Calculated properties

* short-circuited TiN(111)/wz-Al₀.₆₇Sc₀.₃₃N(0001)/TiN(111) heterostructure with each electrode terminated by its Ti plane, 8 cation planes thick, ordered alloy with zigzag chains of the rarer cation, rock-salt TiN strained to fit the film, abrupt single-domain model, with 1/3 N removed for each outermost cation at its top interface, polarized toward the top interface: r2SCAN+rVV10 (remark: not checked against measurements) mean out-of-plane polar cation-anion offset in the bulk 0.50 Å